First-principles data

r2SCAN with HSE06 band edges predicts that Ti(Nb) in cation-ordered rocksalt NbLi₃O₄ (in the growth environment that most promotes this defect) has a formation energy ΔEf with the Fermi level at the center of the bandgap of 0.00 eV. r2SCAN with HSE06 band edges predicts that O(N) in γ-TaON (most favourable growth environment for this defect, position 4i, (x, y, z) = (0.05, 0, 0.86)) (remark: further charges may be stable) has a formation energy ΔEf with the Fermi level at the center of the bandgap of -1.02 eV. r2SCAN with HSE06 band edges predicts that interstitial Zn in ZnSnF6 (space group R-3) (in the growth that favours it most) (remark: further charges may be stable) has a formation energy ΔEf with the Fermi level at the center of the bandgap of -1.07 eV. r2SCAN with HSE06 band edges gives V(O) in ZnCdO₂ (space group Pna2₁, orthorhombic) (under growth conditions most conducive to the defect, on the 4a site at (0.06, 0.61, 0.36)) (remark: further charges may be stable) a formation energy ΔEf with the Fermi level at the center of the bandgap of -0.38 eV.